First-principles data

[RPBE] V_O near the SiO2/4H-SiC interface, polar (0001) and (000-1) faces, 2.6 Å into the amorphous SiO2 from interface 2, the C face, (000-1), of 4H-SiC against SiO2, total charge 0, reaction: Si-Si + H2O → Si-OH + H-Si (remark: one path at one site in one model; the top is that of the reactants' approach, before the bond breaks; the bond breaks after this top; not checked against measurements): ΔETS vs. neutral site + H2O(g) = 1.56 eV